First-principles data

cubic AlMoRu2 (space group No. 225), (211) surface plane by DFT (r2SCAN) => surface energy γ 2.42 J/m2
trigonal tungsten hexaazide (space group No. 147), (10-12) surface plane by r2SCAN+rVV10 (remark: perhaps lowered by a distortion) => surface energy γ 0.15 J/m2
Au2TlBi2 (space group P4/nmm), (101) surface by r2SCAN+rVV10 (remark: perhaps lowered by a distortion) => surface energy γ 0.45 J/m2
orthorhombic CaIrSi2 (space group No. 63), (100) surface plane by DFT (r2SCAN) => surface energy γ 1.29 J/m2
orthorhombic InNi2Tb (space group No. 51), (001) surface plane, NM calculation by DFT (r2SCAN) => surface energy γ 0.87 J/m2
orthorhombic Co2Ir (space group No. 63), (010) surface plane by r2SCAN+rVV10 => surface energy γ 2.31 J/m2
Ir8As23Se (space group Pm), (011) surface by DFT (r2SCAN) => surface energy γ 1.27 J/m2
orthorhombic Ir3Mg2Zr (space group No. 65), (100) surface plane by DFT (r2SCAN) => surface energy γ 2.09 J/m2